First-principles data

Within PBE, VBC (space group P-6m2) (+2.4% biaxial strain in the (11-20) plane, other dimensions held) is found to have a N(E) within ~0.2 eV of EF of 0.627 states/eV per atom and a ⟨vF⟩ of 4.072 10⁵ m/s.
Within r2SCAN, HfW2Si6 (space group C2/m) is found to have a N(E) within ~0.2 eV of EF of 0.201 states/eV per atom.
Within r2SCAN, Fe2MnNi (space group P2/m) (remark: not the ground state) is found to have a N(E) within ~0.2 eV of EF of 0.742 states/eV per atom, a ⟨vF⟩ of 2.983 10⁵ m/s, a spin polarization ratio near the Fermi energy of -57.04 % and a max. atomic spin moment ms of 3.309 μ_B.
Within PBEsol, Ni2GeSi (space group P2_1/m) (+2.4% biaxial strain in the (001) plane) is found to have a N(E) within ~0.2 eV of EF of 0.265 states/eV per atom, an energy relative to the unstrained structure of 11.63 meV/atom and a mean in-plane stress σ∥ (positive = tensile) of 5.724 GPa.
Within LDA, Fe2CoMn2 (space group I4mm) is found to have a N(E) within ~0.2 eV of EF of 1.323 states/eV per atom, a spin polarization ratio near the Fermi energy of 28.70 % and a max. atomic spin moment ms of 2.244 μ_B.
Co3NiRu2Ta2 (space group C2/m) was studied in PBEsol, where its N(E) within ~0.2 eV of EF equals 1.035 states/eV per atom.
ZrTaTe4 (space group P2/m) was studied in PBE, where its N(E) within ~0.2 eV of EF equals 0.529 states/eV per atom.
Within PBE, Ni2PtMn (space group Pmm2) (-1.6% biaxial strain in the (010) plane) is found to have a N(E) within ~0.2 eV of EF of 0.880 states/eV per atom, a spin polarization ratio near the Fermi energy of 2.21 %, a max. atomic spin moment ms of 3.375 μ_B, an energy relative to the unstrained structure of 5.239 meV/atom and a mean in-plane stress σ∥ (positive = tensile) of -4.394 GPa.